Simulation summary

Crystal & Space group & Functional & Result \\
\hline
Li3Mn2US6 & C2/m & r2SCAN meta-GGA & conduction-band effective mass along b 9.2 m_0; electron effective mass along a 9.8 m_0 \\
K₂H₂P₂O₆·H₂O & No. 14 & r2SCAN meta-GGA & electron effective mass along a direction 7° from [001] 0.80 m_0; conduction-band effective mass along b 0.90 m_0; me* (7° from a*) 1.6 m_0 \\
MgCdSe₂ & No. 26 & r²SCAN+rVV10 & me*[001] 0.17 m_0; electron effective mass along a 0.18 m_0; conduction-band effective mass along b 0.19 m_0 \\
Ca₂PI & No. 166 & r²SCAN+rVV10 & ab-plane effective electron mass 0.45 m_0; me*[001] 0.51 m_0 \\